rhombohedral Au4Br8Li3Na (space group R-3m, rhombohedral) (under biaxial strain of +2.4% in the (0001) plane) was studied in hybrid DFT (HSE06), where its calculated band gap equals 4.06 eV.
trigonal BiNi3Pd6Sn2 (space group P3m1, trigonal) was studied in hybrid DFT (HSE06), where its calculated band gap equals 0.00 eV.